First-principles data

Crystal	Theory	Remark	d(Si–Cl) at the transition state for the bond being cleaved [Å]	Imaginary frequency of the transition state (magnitude, rigid slab) [cm^-1]	Total net Bader charge of the adsorbed species in the TS geometry [e]	ZPE correction to the forward barrier [eV]
SiCl2N(CH3)2* ⟶ SiClN(CH3)2* + Cl* at the Si-terminated (011) facet of PtSi (lattice constants b < a < c)	rev-vdW-DF2	-	3.02	96	-0.41	-0.04
dissociation of adsorbed SiCl2F into adsorbed SiClF and adsorbed Cl on the Si-terminated (021) surface of C49-TiSi2 (indexed with a < c < b)	rev-vdW-DF2	the barrier may be too low, as DFT didn't follow the whole path	2.53	83	-0.73	-0.03
SiClF2* → SiF2* + Cl* on Co/Si-terminated CoSi(100)	rev-vdW-DF2	-	2.68	79	-0.37	-0.01